First-principles data

Q: What does DFT (PBEsol) give for Ba3Bi2O6 (space group I4/mmm)?
A: The formation energy is -2.03 eV per atom.

Q: What does r2SCAN meta-GGA give for PbSi3C4 (space group P-43m) (remark: doubtful: it includes the strain energy of another functional's geometry)?
A: The formation energy is 0.23 eV per atom.

Task: estimate the SCAN result for BiNbO4 (space group Pnna) (remark: doubtful: it includes the strain energy of another functional's geometry).
Answer: formation energy -2.30 eV per atom

Q: What does PBE+U give for Li2HgFeF7 (space group Imma)?
A: The formation energy is -2.54 eV per atom.

Task: estimate the MACE-MPA-0 (machine-learned potential) result for Ca2TiSnO6 (space group Fm-3m).
Answer: formation energy -2.73 eV per atom

Q: What does DFT-LDA give for Au3Ag3Sn2 (space group Pmm2)?
A: The formation energy is -0.07 eV per atom.

Task: estimate the PET-MAD-S 1.6 (machine-learned potential) result for SnCd2F6 (space group Cmcm).
Answer: formation energy -2.44 eV per atom

Task: estimate the SCAN result for Zr3TiN4 (space group Pm-3m) (remark: doubtful: it includes the strain energy of another functional's geometry).
Answer: formation energy -1.94 eV per atom